CoCuAl₂ in Pmn2₁, #31 was studied in DFT-PBEsol, where its mean density of states in a window of roughly ±0.2 eV centred on EF equals 0.465 states/eV per atom.

Within DFT (LDA), the (001) surface of YN in Fm3̄m, #225 (14.5 Å film) is found to have an E_vac − E_CBM of 3.5 eV.

Within PBE+D3(BJ), a neutral Se vacancy defect (Vac_Se) in SiSe₂ in Ibam, #72 (36-atom cell) is found to have a mean outward relaxation of the nearest neighbours around the defect of -0.053 Å and a largest host-atom relaxation distance of 0.351 Å.

Within DFT-r2SCAN, the (0001) surface of Mo₂As₂O in R3̄m, #166 (12.6 Å film) is found to have a work function Φ of 4.8 eV.